DFT results

We ran transition-state theory on optB88-vdW//r²SCAN+rVV10 (no better than guessing on published processes) on the initial uptake of MoF6 with no inhibitor on Cu2O(100) with 5.6 bridging OH per nm² (a model of copper's native oxide) versus amorphous Si3N4 with 4.3 NH2 and 4.3 NH per nm² (precursor partial pressure 10 Pa) (remark: r2SCAN+rVV10 missed its lab check on sticking probabilities; first steps on ideal surfaces, not a film's selectivity; one patch of a glass that a learned potential made; the slab has a lower form; this approach missed its lab check on selectivity) and found that its log₁₀ of the uptake selectivity ratio, oxidized Cu over Si3N4, at 250 °C is 0.5 and its log₁₀ of the uptake selectivity ratio, oxidized Cu over Si3N4, at 400 °C is 1.8.